Crystal & Space group & Functional & Remark & Energy relative to the I4/mmm structure [meV/atom] \\
\hline
Ta2O5 & Cmmm & r²SCAN & doubtful: it includes the strain energy of another functional's geometry & -162.1 \\